First-principles data

formula; space group; theory; result
Cr3Ir7; C2/m; r²SCAN; calculated energy band gap 0.00 eV
C14H12Br2N2Pb; C2/c; r2SCAN+rVV10; "∂E_g/∂p -53.2 meV/GPa; calculated volume deformation potential of the band gap a_V 0.70 eV; calculated logarithmic volume derivative of the minimum direct bandgap 0.68 eV; bulk modulus under hydrostatic loading 13.1 GPa"
RbNa2YCl6; R3; r2SCAN+rVV10; "V_zz at the Rb nucleus 3.05 ×10²¹ V/m²; Rb-site field-gradient asymmetry parameter 0.00; Rb NQCC (absolute value) 9.85 MHz; highest ν_NQR(Rb) 4.93 MHz; V_zz at the Y nucleus -0.52 ×10²¹ V/m²; Y-site field-gradient asymmetry parameter 0.00"
Sc6Si2AsSe3; C2/m; r²SCAN; "ε_2^inter(3 eV) 10; ε_2^inter(5 eV) 8.2"
TlU(PO4)2; P-3m1; r2SCAN+U; "spacing between the uppermost valence band and the next one of like spin 0.12 eV; energy distance to the opposite-spin VBM 0.17 eV"
Tl2Sc2SnSe6; C2/m; r2SCAN+rVV10; heat of formation -1.15 eV per atom
Pd2ZnIn4; R-3m; r²SCAN; "distance between the nearest palladium and zinc atoms 2.56 Å; distance between the nearest palladium and indium atoms 2.74 Å"
MgRhPuO6; P-31c; r2SCAN shifted to the HSE06 gap; "n_⊥c (λ = 589 nm) 3.85; n_c(589 nm) 2.89"
CaSn2Br6; C2/m; r2SCAN+rVV10; "b-axis hole effective mass 0.73 m_e; effective hole mass along a direction 2° from the a axis 0.98 m_e; hole effective mass at 2° from the c* axis 12 m_e"
Ta5RhPt4; P4/mmm; r²SCAN; "ε_1 at 633 nm -3.5; imaginary part of the dielectric function at 633 nm 32"
MoAlSi; Fdd2; r²SCAN; "wavelength of the dip in reflectivity 390 nm; reflectance at the local minimum of the reflection spectrum 40 %"
Mn3CoSi4; R3; r²SCAN; "distance between the nearest cobalt and silicon atoms 2.25 Å; distance between the nearest manganese and silicon atoms 2.32 Å"